Simulation summary

Within r2SCAN, orthorhombic MoFe14Si (molybdenum iron silicide) (Cmmm, no. 65) is found to have an electrons per atom (filled shells, Mo 4d) of 5.4, a band centre from the Fermi level (filled shells, Mo 4d) of -3.34 eV, an electrons per atom (filled shells, Fe 3d) of 6.8, a band centre from the Fermi level (filled shells, Fe 3d) of -2.45 eV, an electrons per atom (filled shells, Si 3p) of 3.3 and a band centre from the Fermi level (filled shells, Si 3p) of -4.57 eV.

K5AuAs2 (P63/mmc) was studied in r2SCAN+rVV10, where its field gradient Vzz (As) equals 7.98 ×10²¹ V/m², its field gradient's asymmetry (As) equals 0.00, its quadrupole coupling size (As) equals 60.0 MHz and its highest NQR line (As) equals 30.0 MHz.

cubic Zr-Ga-Bi compound Zr6GaBi (Pm-3, no. 200) was studied in r2SCAN, where its magnetisation equals 0.12 T and its spin polarisation at Fermi level equals 8 %.

Within r2SCAN+rVV10, monoclinic PbTiO3 (lead titanium oxide) (C2/m, no. 12) is found to have a mean Bader basin volume (Pb) of 21.3 Å³, a mean Bader basin volume (Ti) of 7.0 Å³ and a mean Bader basin volume (O) of 13.4 Å³.

trigonal Y2Sc4Se9 (yttrium scandium selenide) (P-3c1, no. 165) was studied in r2SCAN+rVV10, where its energy above hull equals 52 meV/atom, its cohesive energy equals 5.32 eV/atom and its density equals 4.64 g/cm³.

Within r2SCAN, SrCu2GaS4 (I-42m) is found to have an electrons per atom (filled shells, Cu 3d) of 9.6, a band centre from the Fermi level (filled shells, Cu 3d) of -2.32 eV, an electrons per atom (filled shells, Ga 4s) of 1.0, a band centre from the Fermi level (filled shells, Ga 4s) of -8.46 eV, an electrons per atom (filled shells, Ga 4p) of 1.7 and an electrons per atom (filled shells, S 3p) of 4.9.

Dy3Ag4Sn4 (Immm) was studied in r2SCAN, where its unscreened plasma energy of free electrons equals 3.02 eV, its least unscreened plasma energy over polarisations equals 2.18 eV, its lowest plasmon equals 12.76 eV, its sunlight absorbed by an opaque piece equals 49 %, its daylight through a 10 nm film equals 24 % and its width of hyperbolic range equals 0.00 eV.

monoclinic Y-Ni-Cu compound Y3NiCu3 (C2/m, no. 12) was studied in r2SCAN, where its electrons per atom (filled shells, Y 4d) equals 2.2, its band centre from the Fermi level (filled shells, Y 4d) equals -2.07 eV, its electrons per atom (filled shells, Ni 3d) equals 8.9, its band centre from the Fermi level (filled shells, Ni 3d) equals -1.77 eV, its electrons per atom (filled shells, Cu 3d) equals 9.7 and its band centre from the Fermi level (filled shells, Cu 3d) equals -3.37 eV.

monoclinic Ca-Pt-Zn compound Ca3Pt4Zn7 (C2/m, no. 12) was studied in r2SCAN, where its interband ε2 (0.5 eV) equals 105, its interband ε2 (0.75 eV) equals 57, its interband ε2 (1 eV) equals 48, its interband ε2 (1.25 eV) equals 39, its interband ε2 (1.5 eV) equals 29 and its interband ε2 (2 eV) equals 14.

Within r2SCAN, tetragonal Ba-Mg-Sn compound BaMg2Sn2 (P4/nmm, no. 129) is found to have a colour CIELAB (L*) of 77, a colour CIELAB (a*) of -1, a colour CIELAB (b*) of 0.00 and a colour CIELAB (C*) of 1.

Within r2SCAN shifted to the HSE06 gap, monoclinic LiCaGdS3 (lithium calcium gadolinium sulfide) (C2/m, no. 12) is found to have a refractive index at 589 nm (at 5° from c) of 2.41, a refractive index at 589 nm (nearly perpendicular to the bc plane) of 2.46 and a refractive index at 589 nm (along b) of 2.47.

orthorhombic CsBaAsS4 (Pnma, no. 62) was studied in r2SCAN+rVV10, where its quadrupole coupling size (Ba) equals 38.5 MHz, its highest NQR line (Ba) equals 19.6 MHz, its field gradient Vzz (As) equals -0.40 ×10²¹ V/m², its field gradient's asymmetry (As) equals 0.91, its quadrupole coupling size (As) equals 2.98 MHz and its highest NQR line (As) equals 1.69 MHz.